Calculated properties

Compound, Case, Method, Remark, Result
hydroxyl-covered monoclinic ZrO2(-111) with a bridging OH density of 4.5 × 10¹⁴ cm⁻², "C atom (in C6H4N3; bonded to H and 2 C; one of 4 alike) of reacted benzotriazole (split into C6H4N3 (on Zr) and H (on O)), coverage 0.75 per nm²", r2SCAN+rVV10, other products may be lower, d_C-H 1.08 angstrom; length of the shortest carbon–carbon bond 1.38 angstrom; maximum bond distance r_max(C–C) 1.42 angstrom; height z (z = 0 at the top heavy atom of the adsorbate-free surface) 3.9 angstrom
bare bixbyite-type In2O3(111), "reaction In* + WF6(g) → [1 W in In's place, with 3 F adsorbed]* + InF3(g) at a top In atom (originally bonded to 5 O), 1.78 nm² cell", RPBE//r2SCAN+rVV10, not checked against measurements, energy of reaction for the conversion -0.33 eV